Calculated properties

We ran PBE on ordered Sn₀.₃₇₅Si₀.₁₂₅Ge₀.₅ [#42] and found that its density of states N(E) averaged over approximately EF ± 0.4 eV is 0.085 states/eV per atom and its ΔH_mix relative to SnGe (Pmma) and SiGe (Pmma) is 22.51 meV per atom.